crystal	system	functional	remark	ionization potential (IP) [eV]
brucite-type H2MnO2	nanosheet, 3-layer	HSE06	not the ground state	3.42